Computed values

crystal & space group & method & result \\
\hline
rhombohedral B$_2$O$_6$PtSr & R$\bar{3}$, No. 148 & LC-ωPBE & calculated widest gap near the Fermi level 9.859 eV; calculated gap between filled and empty levels 9.859 eV \\
monoclinic AsMnS$_4$ & C2/m, No. 12 & r2SCAN+rVV10 & density of states within about 0.2 eV of the Fermi level 0.162 states/eV per atom; spin polarisation near the Fermi level -10.21 %; largest spin moment on one atom 2.796 μB \\